- hydrogen-terminated silicon (100)-(2×1) with singly capped dimer atoms, modified by adding 3.4 × 10¹⁴ cm⁻² of HF, recoil ejection of SiF3 from the surface, SiF₃ group with 1 Si–Si back-bond and its Si at 1.08 Å below the outermost atom, launched as a whole along the outward normal, 1.18 nm² surface cell, T = 0 K: r2SCAN length of its Si-Si bond to the surface (before the kick) 2.33 Å, mean Si-F bond length within the group (before the kick) 1.59 Å, Σq_Bader of the group before the kick -0.36 e